Within transition-state theory on rev-vdW-DF2//r2SCAN+rVV10, MoO2Cl2 adsorbed on amine-functionalized monoclinic HfO₂(001) bearing 3.8 bridging NH₂ and 3.8 bridging OH groups per square nanometer (slab cell with a surface area of 1.06 nm²) (remark: not checked against measurements; the slab has a lower form) is found to have an Ea(molecular desorption, 250 °C) in the Arrhenius rate law of 1.40 eV, a log10 of the molecular desorption rate constant in s⁻¹ at 150 °C of 1.2, a log10 of the molecular desorption rate constant in s⁻¹ at 250 °C of 4.5, a log10 of the molecular desorption rate constant in s⁻¹ at 350 °C of 6.6 and a log10 of the molecular desorption rate constant in s⁻¹ at 450 °C of 8.1.